DFT results

RuIr$_5$ (C2/m) by LDA → shortest interatomic contact 2.666 Å
cubic CsO$_4$Cl, (110) facet, 5.7 Å film by PBE → shortest interatomic contact 1.456 Å
IrPtSi$_2$ (P2$_1$/m) by PBE → shortest interatomic contact 2.409 Å
hafnium titanate (HfTiO$_4$) (C2/m) by r2SCAN → shortest interatomic contact 1.814 Å
Mo$_2$CoS$_4$ (C2/m) by PBE → shortest interatomic contact 2.308 Å
Au$_3$In$_2$Sb (C2/m) by PBEsol → shortest interatomic contact 2.820 Å
KAgO$_2$ (P2$_1$/c) by PBEsol → shortest interatomic contact 2.016 Å
TaW$_3$Ag (Cm) by PBEsol → shortest interatomic contact 2.702 Å
Na$_6$ZnSn$_2$ (C2/m) by PBE → shortest interatomic contact 2.606 Å
Hf3ZrN4 (C2/m) by r2SCAN → shortest interatomic contact 2.231 Å
W$_3$Ge$_2$Si$_4$ (C2/m) by LDA → shortest interatomic contact 2.575 Å
CsYAg$_8$ (C2/m) by PBE → shortest interatomic contact 2.741 Å
InGaN2 (Cm) by PBEsol → shortest interatomic contact 1.930 Å
Pt$_4$GeSi (C2/m) by PBEsol → shortest interatomic contact 2.443 Å
AgInSn (Cm) by PBE → shortest interatomic contact 3.083 Å
ZrHfSi$_2$ (P2$_1$/m) by PBEsol → shortest interatomic contact 2.451 Å